Relaxed structures from a DFT study of Ru substituting for Al at the coincidence interface of NiAl(110) with Ru(0001)

They can include metastable forms and reference structures, such as a clean host or a free molecule. Learned potentials proposed many of the starting structures, and made any amorphous part.

A slab (Al55Ni56Ru61), relaxed in r2SCAN with the first 31 atoms held:
172
Lattice="0 8.0993 0 -11.4542 -4.0497 0 0 0 33.82" pbc="T T F"
Ru -9.828 -2.691 12.832
Ru -7.493 -1.33 12.831
Ru -9.79 0.003 12.825
Ru -7.493 1.337 12.831
Ru -2.93 1.274 12.824
Ru -9.828 2.698 12.832
Ru -0.677 2.729 12.812
Ru -5.188 2.769 12.822
Ru -7.566 4.053 12.847
Ru -5.188 5.337 12.822
Ru -0.677 5.376 12.812
Ru -2.93 6.832 12.824
Ru -5.289 0.003 12.898
Ru -0.582 0.003 12.871
Ru -2.924 4.053 12.949
Al -11.429 -2.158 15.034
Al -8.602 -2.04 15.035
Al -5.777 -1.868 15.041
Al -5.777 1.874 15.041
Al -8.602 2.047 15.035
Al -11.429 2.165 15.034
Al -2.874 2.255 15.046
Al -2.874 5.851 15.046
Ni -7.287 0.003 15.085
Ni -4.118 0.003 15.106
Ni -1.669 0.003 15.1
Ni -9.928 4.053 15.083
Ni -4.55 4.053 15.07
Ni -1.196 4.053 15.053
Ni -7.091 4.053 15.24
Ni -10.062 0.003 15.262
Ru -8.252 -2.7 6.513
Ru -5.961 -1.351 6.514
Ru -10.544 -1.344 6.512
Ru -8.248 0.006 6.511
Ru -3.679 0.006 6.516
Ru -10.544 1.349 6.513
Ru -5.961 1.357 6.515
Ru -1.382 1.355 6.516
Ru -8.252 2.706 6.512
Ru -3.671 2.697 6.515
Ru -10.537 4.055 6.505
Ru -5.963 4.056 6.519
Ru -1.384 4.055 6.509
Ru -3.672 5.409 6.515
Ru -1.382 6.751 6.516
Ru -9.795 -2.693 8.587
Ru -7.506 -1.347 8.592
Ru -9.792 0.002 8.575
Ru -5.219 0.003 8.58
Ru -0.631 0.003 8.588
Ru -7.505 1.353 8.594
Ru -2.922 1.353 8.586
Ru -9.795 2.699 8.587
Ru -5.213 2.706 8.592
Ru -0.631 2.7 8.582
Ru -7.505 4.052 8.574
Ru -2.928 4.052 8.588
Ru -5.214 5.4 8.595
Ru -0.631 5.406 8.581
Ru -2.923 6.752 8.585
Ru -8.268 -2.701 10.733
Ru -10.56 -1.337 10.742
Ru -5.967 -1.349 10.731
Ru -8.264 0.003 10.733
Ru -3.708 0.003 10.7
Ru -10.56 1.343 10.742
Ru -1.389 1.345 10.745
Ru -5.967 1.355 10.729
Ru -8.268 2.706 10.734
Ru -3.672 2.701 10.744
Ru -10.546 4.052 10.7
Ru -5.995 4.053 10.741
Ru -1.402 4.053 10.681
Ru -3.672 5.404 10.742
Ru -1.389 6.76 10.745
Ni -10.041 -2.045 17.091
Ni -7.16 -2.001 17.092
Al -8.601 0.005 17.137
Al -5.716 0.004 17.074
Al -0.039 0.003 17.058
Ni -7.159 2.009 17.096
Ni -4.301 2.038 17.069
Ni -1.449 2.038 17.062
Ni -10.042 2.052 17.093
Al -8.59 4.053 17.12
Al -2.874 4.053 17.077
Ni -4.299 6.069 17.064
Ni -1.449 6.068 17.066
Al -2.879 0.004 17.16
Al -5.722 4.053 17.171
Al -0.026 4.054 17.158
Al -8.601 -2.021 19.125
Al -5.728 -2.018 19.125
Ni -10.039 0.006 19.142
Ni -7.154 0.005 19.114
Ni -4.311 0.004 19.137
Ni -1.438 0.004 19.128
Al -8.601 2.029 19.131
Al -5.73 2.027 19.133
Al -2.872 2.03 19.125
Al -0.021 2.025 19.121
Ni -10.046 4.053 19.103
Ni -7.168 4.052 19.145
Ni -4.289 4.054 19.141
Ni -1.457 4.054 19.138
Al -2.875 6.078 19.125
Al -0.018 6.082 19.128
Ni -10.038 -2.018 21.142
Ni -7.166 -2.023 21.144
Al -8.597 0.007 21.148
Al -8.608 4.052 21.146
Al -5.738 0.004 21.159
Al -2.873 0.005 21.155
Al -0.009 0.005 21.154
Ni -10.037 2.026 21.162
Ni -7.167 2.032 21.165
Ni -4.298 2.028 21.166
Ni -1.441 2.027 21.162
Al -5.733 4.055 21.162
Al -2.872 4.054 21.167
Al -0.015 4.053 21.16
Ni -4.305 6.08 21.164
Ni -1.447 6.081 21.163
Al -8.602 -2.02 23.147
Al -5.74 -2.021 23.181
Ni -10.025 0.011 23.191
Ni -7.178 0.011 23.186
Ni -4.303 0.004 23.194
Ni -1.443 0.005 23.193
Al -8.602 2.029 23.18
Al -5.735 2.03 23.177
Al -2.866 2.029 23.189
Al -0.008 2.03 23.18
Ni -10.025 4.047 23.186
Ni -7.18 4.048 23.189
Ni -4.302 4.056 23.199
Ni -1.444 4.052 23.201
Al -2.88 6.08 23.189
Al -0.013 6.079 23.176
Ni -10.018 -2.02 25.154
Ni -7.185 -2.02 25.154
Al -8.601 -0.012 25.229
Al -5.745 0.006 25.21
Al -2.873 0.005 25.217
Al -0.004 0.004 25.209
Ni -10.036 2.029 25.175
Ni -7.166 2.03 25.174
Ni -4.305 2.03 25.187
Ni -1.433 2.03 25.219
Al -8.601 4.072 25.229
Al -5.745 4.054 25.211
Al -2.874 4.054 25.223
Al -0.003 4.055 25.212
Ni -4.315 6.079 25.218
Ni -1.443 6.079 25.187
Ni -10.027 0.046 27.145
Ni -7.177 0.046 27.141
Ni -4.311 -0.007 27.125
Ni -1.436 0.016 27.126
Ni -10.027 4.013 27.14
Ni -7.174 4.012 27.145
Ni -1.434 4.042 27.129
Ni -4.315 4.066 27.129
Al -11.358 -2.022 27.317
Ru -8.601 -2.021 27.257
Al -5.844 -2.018 27.316
Al -8.601 2.03 27.276
Al -5.73 2.028 27.293
Al -2.876 2.028 27.313
Al -2.872 6.08 27.312
Al -0.018 6.08 27.294
